Calculated properties

Formula & Symmetry & Case & Functional & Remark & Result \\
\hline
rock-salt ZrP & - & neutral Zr vacancy defect (Vac$_{\mathrm{Zr}}$), 32-atom supercell, P-rich conditions & BLYP & doubtful: it includes the strain energy of another functional's geometry & defect formation enthalpy ΔH$_{f}$ -0.50 eV \\
SrCu2S2 & I4/mmm & neutral S-on-Cu antisite, 45-atom cell & DFT (PBEsol) & - & calculated widest gap in the density of states around E$_{F}$ 1.017 eV; calculated energy gap between occupied and unoccupied states 0.000 eV \\
α-SnO & P4/nmm & Sb substituting for Sn, 6.25% Sb & DFT-LDA & - & density of electronic states g(E) within roughly 0.4 eV on either side of the Fermi level 0.066 states/eV per atom \\
TiPdSi2 & Pmc21 & (010) surface, 14.3 Å film & optB88-vdW & doubtful: it includes the strain energy of another functional's geometry & surface energy σ 1.56 J m-2 \\
B2 CoFe & Pm-3m & (110) surface, 8.0 Å film & DFT (PBE) & - & density of electronic states g(E) within roughly 0.2 eV on either side of the Fermi level 0.679 states/eV per atom; spin polarization near the Fermi level -54.35 %; largest atomic spin magnetic moment 2.913 μ_B \\
ordered Ta$_{0.5}$Nb$_{0.5}$N & P$\bar{6}$m2, no. 187 & neutral Nb vacancy defect (Vac$_{\mathrm{Nb}}$), 36-atom simulation cell & DFT (PBE) & - & density of electronic states g(E) within roughly 0.4 eV on either side of the Fermi level 0.208 states/eV per atom \\
ZnSiCS & - & sheet & PBE+D3(BJ) & - & density of electronic states g(E) within roughly 0.4 eV on either side of the Fermi level 0.211 states/eV per atom \\
ordered Hf$_{0.25}$Ti$_{0.75}$O$_{2}$ & P$\bar{4}$m2, no. 115 & neutral Hf vacancy defect (Vac$_{\mathrm{Hf}}$), 48-atom supercell, elemental reference states & RPBE & doubtful: it includes the strain energy of another functional's geometry & defect formation enthalpy ΔH$_{f}$ 15.21 eV \\
Ni3Ga4 & C2/m & (001) surface, 9.3 Å film & PET-OMat-S (machine-learned potential) & - & surface energy σ 1.07 J m-2 \\
AlRhRuTi & P4mm, no. 99 & - & PET-MAD-S 1.6 (machine-learned potential) & - & isotropic shear modulus μ (Hill approximation) 102.8 GPa; Young's modulus E in the Hill approximation 259.7 GPa; elastic modulus C$_{11}$ 347.6 GPa; elastic modulus C$_{12}$ 120.5 GPa; elastic modulus C$_{13}$ 86.95 GPa; elastic modulus C$_{33}$ 363.0 GPa \\
AlLiO$_{2}$(001) surface & P4$_{1}$2$_{1}$2, no. 92 & film thickness 9.4 Å & PW91 & - & ionization potential 6.40 eV \\
Cu$_{3}$InO$_{2}$ & R$\bar{3}$m, no. 166 & neutral Cu vacancy defect (Vac$_{\mathrm{Cu}}$), 24-atom supercell, elemental reference states & r2SCAN meta-GGA & - & defect formation enthalpy ΔH$_{f}$ 0.27 eV \\
Bi$_{2}$AuAgK$_{4}$ & C2/m, no. 12 & - & DFT-LDA & - & mean atomic volume 32.4 Å³/atom \\
Al3P2As & P3m1 & (11-20) surface, 5.9 Å film & AM05 & doubtful: it includes the strain energy of another functional's geometry & surface energy σ 0.94 J m-2 \\
Hg$_{2}$AsI(11$\bar{2}$0) surface & R3m, no. 160 & film thickness 6.7 Å & DFT-LDA & - & ionization potential 5.65 eV \\
NiPtGeSi(110) surface & P4mm, no. 99 & film thickness 9.5 Å & DFT-LDA & - & density of electronic states g(E) within roughly 0.2 eV on either side of the Fermi level 0.266 states/eV per atom \\
BN & - & Si substitutional on B (Si$_{\mathrm{B}}$) in a sheet, Si doping level: 6.25% & r2SCAN meta-GGA & - & vertical distance between the top and bottom atoms 1.129 Å; average distance from the impurity site to the 3 nearest atoms 1.702 Å; per-atom area change ΔA/A$_{0}$ 0.942 % \\
PdPtSe$_{4}$(001) surface & P2$_{1}$/c, no. 14 & film thickness 11.8 Å & DFT (PBEsol) & - & conduction band minimum below the vacuum level 4.48 eV \\
ordered Sn$_{0.5}$Ge$_{0.5}$O$_{2}$ & P$\bar{4}$2$_{1}$m, no. 113 & Al substitutional on Sn (Al$_{\mathrm{Sn}}$), 1 out of 4 & SevenNet-0 (machine-learned potential) & - & substitutional energy -2.09 eV \\
Ta$_{2}$ZrC$_{3}$ & Immm, no. 71 & - & DFT (PBE) & - & E$_{form}$ -0.78 eV per atom \\
ordered In$_{0.125}$Ga$_{0.875}$Se & P3m1, no. 156 & neutral Ga vacancy defect (Vac$_{\mathrm{Ga}}$) (site 4 of 7), 48-atom simulation cell & DFT-LDA & doubtful & total spin magnetic moment of the cell 0.123 μ_B; largest atomic spin magnetic moment 0.012 μ_B \\
Ni$_{3}$Fe$_{2}$Mn(001) surface & P2/m, no. 10 & film thickness 6.1 Å & WC & - & net magnetization 1.70 μB per atom \\
ordered Ta$_{0.5}$Nb$_{0.5}$C(11$\bar{2}$0) surface & P$\bar{6}$m2, no. 187 & film thickness 5.5 Å & DFT (PBEsol) & - & work function 4.12 eV \\
ZnCdMgO$_{3}$ & P3m1, no. 156 & - & r2SCAN0+D4 & - & calculated widest gap in the density of states around E$_{F}$ 2.220 eV; calculated energy gap between occupied and unoccupied states 2.220 eV \\
PbSe & - & slab model of the (001) surface, slab thickness of about 9 Å & WC & - & calculated minimum direct band gap 0.789 eV \\
ordered Ge$_{0.5}$Si$_{0.5}$O$_{2}$ & Cmmm, no. 65 & neutral O vacancy defect (Vac$_{\mathrm{O}}$) (next to 2 Ge and 1 Si), 24-atom simulation cell & r2SCAN+rVV10 & - & calculated widest gap in the density of states around E$_{F}$ 2.676 eV; calculated energy gap between occupied and unoccupied states 2.676 eV \\
rock-salt ScN & Fm$\bar{3}$m, no. 225 & Zr substitutional on Sc (Zr$_{\mathrm{Sc}}$), 1 out of 16 & MACE-MPA-0 (machine-learned potential) & - & substitutional energy -0.19 eV \\
TaZr$_{3}$Si$_{2}$Ge$_{2}$ & Fmmm, no. 69 & - & DFT (PBE) & - & density of electronic states g(E) within roughly 0.4 eV on either side of the Fermi level 0.480 states/eV per atom \\
LiSi$_{2}$N$_{3}$ & Cmc2$_{1}$, no. 36 & - & LAK & - & calculated minimum direct band gap 6.616 eV \\
Ba$_{2}$H$_{6}$CoO$_{6}$ & P2$_{1}$/c, no. 14 & neutral H vacancy defect (Vac$_{\mathrm{H}}$) (site 1 of 3), 30-atom simulation cell & r2SCAN meta-GGA & doubtful & calculated widest gap in the density of states around E$_{F}$ 0.888 eV \\
CsPbBr3 & I4/mcm & (100) surface, 7.9 Å film & DFT (PBE) & - & conduction band minimum below the vacuum level 3.11 eV \\
InScS$_{3}$(010) surface & Cm, no. 8 & film thickness 5.7 Å & DFT-LDA & - & conduction band minimum below the vacuum level 4.88 eV \\